Calculated properties

When the ligand transfer F* + B(CH3)3 → CH3* + BF(CH3)2, which hands CH3 to a top Si atom (originally bonded to 3 O and 1 F) on α-cristobalite SiO2(101) with 4.9 F per nm² (1.63 nm² cell) is calculated with HSE06-D3(BJ)//r2SCAN+rVV10 (remark: r2SCAN+rVV10 missed its lab check on barriers), the intrinsic barrier from the adsorbed state is 1.84 eV, the energy of the transition state relative to the isolated reactants is 1.52 eV, the reverse activation barrier relative to the adsorbed products is 2.13 eV and the highest overall barrier between any state and a later state, with the desorption step counted is 1.84 eV. We ran r2SCAN+rVV10 on the reaction TiCl4 → TiCl3* + Cl* (dissociative adsorption) on Ag(111) clean surface (1.15 nm² supercell) (remark: this method missed its lab check on barriers; a structure isn't fully relaxed) and found that its forward reaction barrier from the adsorbed state is 0.40 eV, its apparent activation energy (TS relative to the separated reactants) is -0.49 eV, its reverse reaction barrier is 0.09 eV and its overall barrier height, largest energy difference between any state and a later, higher one is 0.40 eV. When the reaction Ga-O + H2 → Ga-H + H-O of one molecule with one Ga-O bond in amorphous phase of Ga2O3 (at the bond with the lowest TS energy found) is calculated with PBE0-D3(BJ) on r2SCAN+rVV10 geometries (remark: barely checked against measurements; a learned potential made the glass; probably about 0.2 eV too low, to judge by coupled cluster on molecules; the search is unsure in glasses with a metal; reducing the cations instead may be far more favourable), the activation energy relative to the molecule's lowest-energy state next to the bond is 0.24 eV. We ran r2SCAN+rVV10 on the etch step (*Si)2(*SiBr)SiBr + Cl(g) → (*Si)2SiBrCl + *SiBr• (Cl• breaking the Si-Si dimer bond) on Si(100)-(2×1), with one Br on each dimer atom (1.18 nm² cell) (remark: this method missed its lab check on barriers; a barrierless path may exist; semilocal DFT tends to lower or remove radicals' barriers) and found that its intrinsic barrier from the adsorbed state is 0.38 eV and its reverse barrier from an intermediate is 1.09 eV.